First-principles data

## Al1 N1, magnesium–yttrium defect pair (Mg$_{Al}$–Y$_{Al}$), charge 0, spin 1/2, about Cs symmetry, nucleus: N with 2 Al at 1.87 to 1.88 Å, 1 Mg at 2.12 Å and 1 Y at 2.17 Å, with the most spin
r2SCAN on HSE06 geometries results
remark: in a test radical the isotropic part was over 25% off the all-electron value
isotropic ¹⁴N hfcc: 39.0 MHz
dipolar hyperfine coupling T of ¹⁴N (A∥ = A$_{iso}$ + 2T): 30.4 MHz